Simulation summary

| formula | space group | theory | result |
|---|---|---|---|
| LiCe2Ag3S6 | #12 | r2SCAN meta-GGA | c-axis hole effective mass 0.41 m0; m_h* (∥ b) 1.5 m0; effective hole mass m_h along the reciprocal axis a* 30 m0 |
| AgBi2SbS5 | #36 | r2SCAN+rVV10 | c-axis hole effective mass 0.48 m0; hole effective mass along [100] 0.53 m0; m_h* (∥ b) 1.2 m0 |
| KEuCr2O8 | #12 | r2SCAN meta-GGA | hole effective mass along [100] 4.7 m0; m_h* (∥ b) 14 m0 |
| LiNdP4O12 | #15 | r2SCAN meta-GGA | hole effective mass at 8 degrees from the direction perpendicular to the bc plane 29 m0; effective hole mass along a direction tilted 8° from the c axis 43 m0 |
| PdU2S4 | #43 | r2SCAN meta-GGA | hole effective mass along [100] 2.3 m0; m_h* (∥ b) 2.7 m0; c-axis hole effective mass 3.7 m0 |
| C10H11CdNO8 | P-1 | r2SCAN+rVV10 | effective hole mass along a direction tilted 18° from the c axis 8.0 m0; effective mass of holes at an angle of 11° to [1−10] 32 m0 |
| TbOI | P4/nmm | r2SCAN+rVV10 | valence-band hole effective mass within the ab plane 0.52 m0; c-axis hole effective mass 2.3 m0 |
| AuAsSe | Pca21 | r2SCAN+rVV10 | hole effective mass along [100] 0.34 m0; c-axis hole effective mass 0.53 m0; m_h* (∥ b) 0.70 m0 |
| Ba8Mn8O23 | #38 | r2SCAN+U | c-axis hole effective mass 8.4 m0; m_h* (∥ b) 23 m0 |
| NH4BAsO4F | #9 | r2SCAN+rVV10 | m_h* (∥ b) 17 m0; effective mass of holes at an angle of 35° to [10−1] 28 m0; effective mass of holes at an angle of 16° to [101] 41 m0 |
| CaLaON | #51 | r2SCAN meta-GGA | m_h* (∥ b) 1.7 m0; hole effective mass along [100] 2.1 m0; c-axis hole effective mass 4.8 m0 |
| BiFe(BO3)2 | #148 | r2SCAN+U | valence-band hole effective mass within the ab plane 1.7 m0; c-axis hole effective mass 2.1 m0 |
| Ba4BiSbO8 | Cmmm | r2SCAN meta-GGA | c-axis hole effective mass 0.72 m0; hole effective mass along [100] 0.86 m0; m_h* (∥ b) 19 m0 |
| PbUSiO6·H2O | P21/c | r2SCAN meta-GGA | effective mass of holes at an angle of 16° to [101] 2.0 m0; m_h* (∥ b) 3.1 m0; effective mass of holes at an angle of 21° to [10−1] 20 m0 |
| NaV2O6H | C2/c | r2SCAN meta-GGA | effective hole mass along a direction tilted 17° from the c axis 10 m0; hole effective mass at 17 degrees from the direction perpendicular to the bc plane 16 m0; m_h* (∥ b) 20 m0 |
| GaSeS | #1 | r2SCAN+rVV10 | hole effective mass m_h* at 2° from [100] 0.73 m0; m_h at 6° to the (001) plane normal 2.7 m0; hole effective mass at 10° from the b axis 15 m0 |
| BaAgP | #187 | r2SCAN+rVV10 | valence-band hole effective mass within the ab plane 0.18 m0; c-axis hole effective mass 1.1 m0 |
| C2H14N2O16P4Sc2 | P2/c | r2SCAN+rVV10 | effective mass of holes at an angle of 8° to [101] 5.5 m0; m_h* (∥ b) 7.8 m0; effective mass of holes at an angle of 4° to [10−1] 43 m0 |
| C10H10F6N2PPd | #2 | r2SCAN+rVV10 | m_h* (∥ b) 1.7 m0 |
| NaTl2AlF6 | #166 | r2SCAN meta-GGA | valence-band hole effective mass within the ab plane 1.5 m0; c-axis hole effective mass 6.2 m0 |
| RbH5 | #12 | r2SCAN meta-GGA | effective mass of holes at an angle of 6° to [10−1] 0.49 m0; m_h* (∥ b) 2.5 m0; effective mass of holes at an angle of 24° to [101] 5.8 m0 |
| C19H15N2P | P-1 | r2SCAN+rVV10 | m_h* (18° from b*) 4.8 m0; hole effective mass m_h* at 17° from [100] 23 m0 |
| Bi2O2(TeO3) | Aem2 | r2SCAN+rVV10 | hole effective mass along [100] 1.2 m0; m_h* (∥ b) 1.8 m0; c-axis hole effective mass 4.1 m0 |
| KZn(BH4)Cl2 | #11 | r2SCAN meta-GGA | m_h* (∥ b) 1.7 m0 |
| Cs4IrO5 | #79 | r2SCAN meta-GGA | valence-band hole effective mass within the ab plane 38 m0; c-axis hole effective mass 23 m0 |
| CuBSe2 | Pna21 | r2SCAN meta-GGA | hole effective mass along [100] 0.25 m0; m_h* (∥ b) 1.2 m0; c-axis hole effective mass 1.3 m0 |
| Pb(NH3)2F2 | C2/m | r2SCAN+rVV10 | hole effective mass at 6 degrees from the direction perpendicular to the bc plane 0.80 m0; effective hole mass along a direction tilted 6° from the c axis 2.2 m0; m_h* (∥ b) 4.6 m0 |
| Sr2LaNbO6 | #12 | r2SCAN meta-GGA | hole effective mass at 4 degrees from the direction perpendicular to the bc plane 2.2 m0; effective hole mass along a direction tilted 4° from the c axis 3.8 m0; m_h* (∥ b) 6.2 m0 |
| C28H32CdN2O4P2S4 | #2 | r2SCAN+rVV10 | hole effective mass m_h* at 13° from [100] 16 m0; hole effective mass at 15° from the b axis 21 m0 |
| ordered Hf0.75Ti0.25O2 | #2 | r2SCAN meta-GGA | m_h at 41° to the (001) plane normal 1.8 m0; hole effective mass at 42° from the b axis 2.2 m0; hole effective mass at 10 degrees from the direction perpendicular to the bc plane 14 m0 |
| K2CeDySe4 | #10 | r2SCAN+rVV10 | m_h* (∥ b) 24 m0 |
| Ca2HfO4 | #55 | r2SCAN meta-GGA | m_h* (∥ b) 2.0 m0; c-axis hole effective mass 2.5 m0; hole effective mass along [100] 5.2 m0 |